First-principles data

Crystal; Space group; Case; Functional; Remark; Result; lab value
ordered Ga₀.₅Al₀.₅P; #160; under +2.4% shear between [0001] and [1-100]; GFN1-xTB (tight binding); without LO-TO splitting; highest zone-center phonon 395 cm⁻¹; -
10H-ZnS; -; -; PBEsol+D3(BJ); -; calculated smallest direct gap 2.021 eV; ZnS (β, F-43m): band gap 3.54 eV (300 K)
GaSe; -; freestanding sheet, in-plane strain: +1.5%, biaxial; PBEsol; -; "energy relative to the unstrained cell 3.441 meV/atom; mean in-plane stress, positive in tension 1.313 N/m"; -
ordered WSe₁.₅Te₀.₅; #44; -3.6% biaxial strain in (010), no Poisson relaxation; PBE+D3(BJ); doubtful; electron effective mass 0.36 electron masses; -
PtMoTe₄; #164; -; WC; doubtful: it includes the strain energy of another functional's geometry; formation energy -0.13 eV per atom; -
Mg10Al3Sn; Cm; -; PET-MAD-S 1.6 (machine-learned potential); -; lowest optical phonon at the zone centre (negative if imaginary) 72.52 cm⁻¹; -
Sn₂InTaO₆; #123; -; HSE06@PBE; -; calculated band gap 2.73 eV; -
W₂CoNiSi₂; #166; -; AM05; -; magnetic moment 0.20 μB per atom; -
cubic CaZrO₃; #221; -; PBE; without LO-TO splitting; highest zone-center phonon 578 cm⁻¹; -
NiPt3Si4; Pm; +1.2% biaxial strain in the (001) plane; MACE-MPA-0 (machine-learned potential); -; volume 14.7 Å³ per atom; -
w-AlN; -; at the lattice parameters of GaN; PBE; -; static dielectric constant 10.0; unstrained AlN (P63mc): static permittivity 8.8 (at 10 GHz)
CaLa₂HfZn₄; #166; uniaxial ε_[0001] = +2%, ε_⊥ = 0; PBEsol; -; "mean distance to the nearest neighbour 2.994 Å; shortest distance from Ca to its first shell of neighbours 3.191 Å; longest distance from Ca to its first shell of neighbours 3.584 Å"; -